Calculated properties

| Crystal | Space group | System | Theory | Remark | Largest local spin magnetic moment μ_spin [μ_B] |
|---|---|---|---|---|---|
| Hf2MoO6 | C2/m | - | vdW-DF-C09 | - | 1.584 |
| cubic CaSiO3 perovskite | Pm-3m | Co substituting for Ca, 25% Co | r2SCAN+rVV10 | doubtful: the cell's symmetry or starting geometry may have kept it from a lower structure | 2.741 |
| cubic yttrium iron fluoride (YFeF6) | No. 225 | (0 0 1) slab, 12.3 Å thick layer | HISS | - | 4.340 |
| monoclinic As2 Ba1 Mn1 O8(1 0 0) | No. 12 | 4.0 Å thick layer | DFT (r2SCAN) | not the ground state | 1.405 |
| rhombohedral Cd6 Hg1 S4 Se3 | No. 160 | neutral Hg-on-S antisite (site 1 of 4), periodic cell with 42 atoms | DFT (LDA) | - | 0.000 |
| CsCrVCl6 | P312 | - | BEEF-vdW | - | 3.101 |
| monoclinic Mn1 Sb4 Se7 | No. 12 | neutral interstitial O, periodic cell with 36 atoms | DFT-PBEsol | not the ground state | 3.945 |
| Ge2OF4 | Cc | neutral H interstitial, 28-atom cell | DD-r2SCANH | doubtful: the result may have an error that comes from the set-up or the analysis | 0.184 |